Simulation summary

- YSc2Al3N6 (space group Cm): DFT (PBE) volume per atom 11 Å3/atom
- CuBi (space group P63/mmc), (10-10)-oriented surface, 11.3 Å film: DFT (PBEsol) average DOS within approximately ±0.2 eV of the Fermi level 0.311 states/eV per atom
- AgCl (space group R-3m), Cd substituting for Ag, under +2.4% of biaxial strain in the (111) plane, 12.5% Cd: DFT (PBEsol) cell length a 3.942 Å, c-axis length 9.268 Å, average bond length at the dopant site (6 nearest neighbors) 2.804 Å, change in average atomic volume 2.535 %
- HfSnO4 (space group Pmma): DFT (PBEsol) average electron effective mass 0.80 m_0